Computed values

Task: estimate the r2SCAN result for monoclinic ScGaHfO$_{5}$ (Cc).
Answer: mass per unit volume 6.86 g/cm³, formation energy with respect to competing phases 86 meV/atom and energy of cohesion 6.63 eV per atom